Calculated properties

The reaction N-H* + SiH3(NiPr2) → N-SiH3* + HNiPr2 (first ligand exchange) on Si(100)-(2×1), with one NH2 and one H on each dimer, and every NH2 on the same side of the row (1.18 nm² cell) was studied in HSE06-D3(BJ)//r2SCAN+rVV10 with a ωB97M-V cluster correction (remark: r2SCAN+rVV10 missed its lab check on barriers), where its activation barrier (from the adsorbed state) equals 0.90 eV, its transition-state energy (relative to the separated reactants) equals 0.40 eV, its reverse barrier (from the adsorbed products) equals 1.34 eV and its overall barrier (largest rise from any state to a later one, desorption included) equals 0.90 eV. The reaction O-Ta(NMe2)4* + NH2 → O-Ta(NMe2)3(NMeCH2)* + NH3 (hydrogen abstraction by a radical; following O-H* + Ta(NMe2)5 → O-Ta(NMe2)4* + HNMe2; the grafted Ta is bonded to one O of the surface) on α-cristobalite SiO2(101) with 4.9 single silanols per nm² (1.63 nm² cell) was studied in r2SCAN+rVV10 (remark: not checked against measurements; depends by tenths of an eV on whether the radical is hydrogen-bonded; depends on whether the radical takes a hydrogen bond), where its activation barrier (from the adsorbed state) equals 0.01 eV, its transition-state energy (relative to the separated reactants) equals -0.13 eV, its reverse barrier (from the adsorbed products) equals 0.96 eV and its overall barrier (largest rise from any state to a later one, desorption included) equals 0.14 eV. The etch step (*Ge)2Ge(OH)2 + H2O(g) + H2O(g) → (*Ge)Ge(OH)3 + *GeH + H2O(g) (H2O breaking the Ge-Ge back bond, with a second H2O as the proton's relay; once the site has reacted with 1 H2O) on (2×1)-reconstructed Ge(100) surface with each dimer atom capped by a single H (1.28 nm² cell) was studied in r2SCAN+rVV10 (remark: this method missed its lab check on barriers), where its activation barrier (from the adsorbed state) equals 2.22 eV, its transition-state energy (relative to the separated reactants) equals 1.13 eV and its reverse barrier (from the adsorbed products) equals 1.33 eV. Within RPBE//r2SCAN+rVV10, the etch step (*N)Si(OH)3 + H2O(g) + H2O(g) → *NH + H2O(g) + Si(OH)4(g) (H2O breaking the last Si-N back bond, with a second H2O as the proton's relay; once the site has reacted with 2 H2O) on β-Si3N4(0001) with 6.0 NH2 and 6.0 NH per nm² (1.50 nm² cell) (remark: r2SCAN+rVV10 missed its lab check on barriers) is found to have an activation barrier (from the adsorbed state) of 1.97 eV, a transition-state energy (relative to the separated reactants) of 1.47 eV and a reverse barrier (from the adsorbed products) of 2.53 eV. Within rev-vdW-DF2//r2SCAN+rVV10, the reaction Cl* + H* → HCl(g) (recombinative desorption) at the two atoms of one dimer (Ge-Cl and Ge-H) on otherwise clean Si(001)-2×1, with its top three layers of Ge (2.36 nm² cell) (remark: r2SCAN+rVV10 missed its lab check on barriers) is found to have an activation barrier of 1.41 eV, a reverse barrier (from the adsorbed products) of 0.11 eV and an overall barrier (largest rise from any state to a later one, desorption included) of 1.56 eV.